Computed values

SiO2 with an amorphous structure, reaction Si-O + HBr → Si-Br + H-O of one molecule with one Si-O bond, at one 1.62 Å bond picked as typical, with the attacked Si bonded to 4 O, and the leaving O to 2 Si at an angle of 128° to the bond, in the product; r²SCAN+rVV10 (remark: a learned potential made the glass); Si–O distance (attacked atom to leaving atom) 2.54 angstrom; interatomic distance from the attacked Si center to the Br of the reacting molecule 2.22 angstrom; separation between the incoming molecule's Br and the transferred H 2.74 angstrom; distance d(O–H) between the leaving and transferred atoms 0.97 angstrom
amorphous InGaZnO4, Zn atom (bonded to 5 O; to 4 O without the defect; 3.44 Å from the defect) at interstitial H (charge +1; as a hydroxyl; nearest metals Ga at 2.4 Å, Zn at 2.6 Å, Ga at 2.6 Å, Ga at 3.1 Å and Zn at 3.1 Å); r²SCAN (remark: not checked against measurements; a learned potential made the glass; without the cell's charged background, about 0.2 eV higher per unit of positive charge; with the core hole its sign may differ); initial-state Zn 1s core-level binding energy shift relative to the Zn average in the defect-free film 0.25 eV; initial-state chemical shift of the Zn 1s XPS binding energy from the same atom's defect-free value -0.19 eV